Simulation summary

DFT-r2SCAN predicts that Mn<sub>10</sub>CuGe<sub>5</sub> (No. 97) has an energy of formation of -0.2 eV per atom.

DFT-r2SCAN predicts that RbHgF<sub>4</sub> (No. 15) has a mean electron mass of 40.00 electron masses.

DFT-HSE06 predicts that Cu<sub>8</sub>O<sub>7</sub> (No. 8) has a calculated band gap of 0.3 eV.

DFT-r2SCAN predicts that SrCaSi (No. 62) has a shear modulus of 25.0 GPa, a Young's modulus of 61.2 GPa, a Poisson ratio of 0.23, a density of 2.85 g/cm³, a hydrostatic bulk modulus of 37.0 GPa and a universal anisotropy index of 0.19.